hybrid DFT (HSE06) predicts that Li6YLuAs4 in C2/m (+2% biaxial strain in the (100) plane) has a cell volume per atom of 17.7 Å3/atom.
PET-OMat-S (machine-learned potential) predicts that Ti3CuZn2 in P4mm, tetragonal has a cell volume per atom of 15.3 Å3/atom.
r2SCAN+SOC gives GePbSi2C3Sn in Cm, monoclinic a cell volume per atom of 15.8 Å3/atom.
DFT (r2SCAN) predicts that magnesium selenide (MgSe) in P42/mnm, tetragonal has a cell volume per atom of 27.4 Å3/atom.
DFT (LDA) predicts that Ta5Nb in P4/mmm, tetragonal has a cell volume per atom of 17.3 Å3/atom.
WC predicts that Y2SiS in R-3m, rhombohedral has a cell volume per atom of 22.3 Å3/atom.
PET-OMAD-S (machine-learned potential) gives Ba2AuCu in R3m, rhombohedral (-1.2% uniaxial strain along [1-100]) a cell volume per atom of 37.7 Å3/atom.
PET-OMAD-S (machine-learned potential) predicts that Mg4NbPN6 in Cm, monoclinic has a cell volume per atom of 12.1 Å3/atom.